DFT (PBEsol) gives the (010) surface of CrFeB2 [Pmc21] (4.1 Å film) (remark: doubtful) an avg. NN distance r_NN of 1.853 angstrom, an extent of the slab's atomic coordinates along the surface normal of 2.920 angstrom and a minimum nearest-neighbour distance of 1.646 angstrom. DFT (PBEsol) gives a slab model of the (100) surface of TaPO5 (thickness ≈ 10 Å, indices referred to the ordered cell, Se substituted for the outermost O) an avg. NN distance r_NN of 1.700 angstrom, a separation of the outermost nuclei along the surface normal of 10.42 angstrom and a substituent–host nearest-neighbor distance in the film of 2.074 angstrom.